DFT results

the NV⁻ center in 3C-SiC with 1.1% ¹³C and 2.5% ²⁹Si under (+0.8, +0.8, 0)% strain was studied in VASP (HSE06) and PyCCE, where its number of nuclear quantum memories per colour centre equals 0.372, its Ramsey decay time equals 2.93 µs and its spin coherence time T2 equals 2.00 ms.